According to HSE06, rhombohedral BiFeO3 [R3c] (-2% biaxial strain in the (10-10) plane) (remark: without LO-TO splitting) has a highest phonon wavenumber at q = 0 (without LO–TO splitting) of 685 cm^-1. Experiment gives unstrained BiFeO3 (rhombohedral R3c) a highest zone-centre phonon of 525 cm⁻¹ (bulk sample, E mode, Raman spectroscopy).
According to LDA, NiAs-type ScTe (+2% strain applied along the [1-100] axis) has a near-Fermi-level density of states (DOS, window half-width ≈ 0.2 eV) of 0.798 states/eV per atom, an energy relative to the unstrained structure of 2.143 meV per atom and a σ (uniaxial, tension positive) of 1.293 GPa.
According to r2SCAN, tetragonal BeHgGeTe4 [I-4, #82] has a lowest zone-center optical phonon frequency (negative if imaginary) of 44.19 cm^-1.
According to r2SCAN, triclinic CdAlInSeTe3 [P1, #1] has a direction-averaged hole mass m_h (harmonic mean) of 0.342 m0, a largest normal-mode wavenumber at the simulation cell's Brillouin-zone center of 337.6 cm^-1 and a formation energy referenced to the P1 phases of CdAl2SeTe3 and CdIn2SeTe3 of -1.102 meV per atom.
At the r2SCAN+D3(BJ) level, monoclinic CH4 [C2/c, #15] shows a lowest zone-center optical phonon frequency (negative if imaginary) of 50.61 cm^-1.
According to r2SCAN, BaBi2S6 [P-31m] has a direction-averaged hole mass m_h (harmonic mean) of 1.958 m0.
At the HISS level, Cu2ZnPbSe4 [I-4] (at 6 GPa) (remark: doubtful) shows a calculated direct gap E_g,dir of 0.653 eV.
According to PBEsol, Ta2NbB6 [P6/mmm] has a C33 of 476.4 GPa, a C44 of 238.8 GPa, a ν_H of 0.217, an isotropic aggregate V_P of 7.559 km/s, a transverse wave speed c_T in a polycrystalline solid of 4.542 km/s and a Debye temperature (elastic) of 717.8 K.